| crystal | symmetry | functional | CBM effective mass [m0] |
|---|---|---|---|
| PbFCl-type SrFBr | - | PBEsol | 0.32 |
| BaMgHfZrO6 | I-4 | r²SCAN | 1.13 |